We ran PBE on the AlGaNP(11-20) surface (R3m) (7.1 Å thick) and found that its surface formation energy is 0.50 J/m^2.

We ran PET-OMat-S (machine-learned potential) on the (1 0 1) facet of tetrataenite (FeNi) (6.2 Å thick) and found that its surface formation energy is 2.16 J/m^2.

When the (001) surface of TiB (Pnma) (6.7 Å film) is calculated with rev-vdW-DF2 (remark: doubtful: it includes the strain energy of another functional's geometry), the surface formation energy is 3.44 J/m^2.

When the (0001) surface of alpha-quartz GeO2 (P3221) (5.7 Å film) is calculated with PBEsol, the surface formation energy is 1.72 J/m^2.

We ran PBEsol on the CoNiSi2(1 0 0) surface (P21) (4.4 Å thick) and found that its surface formation energy is 1.60 J/m^2.

We ran vdW-DF on the Co2Pd(1 0 0) surface (Immm) (5.2 Å thick) (remark: doubtful: it includes the strain energy of another functional's geometry) and found that its surface formation energy is 1.90 J/m^2.

When the CHgOSn(11-20) surface (R3m) (7.2 Å thick) is calculated with SevenNet-0 (machine-learned potential), the surface formation energy is 0.59 J/m^2.

When the (10-10) surface of Ir2AlSi2 (P-3m1) (7.1 Å film) is calculated with PBE (remark: doubtful: it includes the strain energy of another functional's geometry), the surface formation energy is 1.76 J/m^2.